Calculated properties

Pd₄Au₃In₂ [C2/m], (100) facet, t_film = 8.3 Å by MVS → work function 4.48 eV
CrIr₂Zn [P4/mmm], (110) facet, t_film = 9.6 Å by GGA-PBEsol → work function 5.04 eV